Computed values

With r²SCAN, we obtain for an O atom (bonded to 2 In and 1 Ga; 3.28 Å from the defect) at an O vacancy (charge 0; the missing O was bonded to 2 In and 1 Zn; nearest metals In at 1.7 Å, In at 2.0 Å, Zn at 2.6 Å, Ga at 3.4 Å and Ga at 3.7 Å) in InGaZnO₄ (amorphous) (remark: not checked against measurements; a learned potential made the glass; with the core hole its sign may differ) an initial-state O 1s binding energy relative to the average for oxygen in the defect-free film of 0.07 eV and an initial-state O 1s core-level binding energy shift relative to the same atom in the defect-free structure of 0.00 eV.